Calculated properties

## clean Nb(110) surface after uptake of 9.8 S atoms/nm², reaction 1/2 S2(g) → S(surface), periodic surface cell, 0.92 nm² in area
r²SCAN+rVV10 results
remark: this method missed its lab check; a rebuilt layer, which a real surface needn't reach
ΔEr averaged over coverage from 0 to this value: -3.74 eV
mean reaction energy between 6.5 nm⁻² and this coverage: -2.98 eV

## asymmetric-dimer Si0.5Ge0.5(100)-p(2×2) dosed from the pristine state to 9.8 adsorbed Cl per nm², reaction 1/2 Cl2(g) → Cl(surface), periodic surface cell, 1.23 nm² in area
r²SCAN+rVV10 results
remark: this method missed its lab check on metals; a rebuilt layer, which a real surface needn't reach; one random arrangement of the alloy
ΔEr averaged over coverage from 0 to this value: -2.25 eV
mean reaction energy between 8.2 nm⁻² and this coverage: -1.86 eV

## OH/H-terminated GaN(10-10) (OH on every top Ga, H on every top N) with 2.0 OH nm⁻² exchanged for Cl, reaction OH(surface) + HCl(g) → Cl(surface) + H2O(g), periodic surface cell, 0.99 nm² in area
r²SCAN+rVV10 results
remark: not checked against measurements
ΔEr averaged over coverage from 0 to this value: -0.55 eV
mean reaction energy between 1.0 nm⁻² and this coverage: -0.53 eV

## initially bare Si(100), with buckled dimers (p(2×2)), after adsorbing 13.5 N per nm², reaction N(g) → N(surface), 1.18 nm² cell
rev-vdW-DF2//r²SCAN+rVV10 results
remark: r2SCAN+rVV10 missed its lab check on metals; a rebuilt layer, which a real surface needn't reach
ΔEr averaged over coverage from 0 to this value: -6.68 eV